First-principles data

We ran rev-vdW-DF2 on RhH(PF3)4 adsorbed on the Rh(111) surface (remark: this method missed its lab check; an adsorbed state has a lower form, perhaps behind a barrier) and found that its surface binding energy of the adsorbate, E_b (negative if bound) is -1.23 eV and its ΔE_form (ref. Rh(s), HF(g), PH3(g), H2(g)) is -8.72 eV. When the dissociative attachment of a free electron to HfCl4(NH3) (gas phase, products HfCl3(NH3)⁻ and Cl) is calculated with B2GP-PLYP-D3(BJ)//ωB97X-D3(BJ) (remark: not checked against measurements), the thermodynamic energy threshold E_thr at 0 K is 4.24 eV.